Task: estimate the r2SCAN with HSE06 band edges result for the Be/GaP(100) interface (remark: this method failed a lab check: a barrier's change between two contacts on one III–V crystal; this method failed a lab check: a barrier's change between two nitrides or other such compounds on Si or Ge).
Answer: electron barrier 0.980 eV and hole barrier 1.25 eV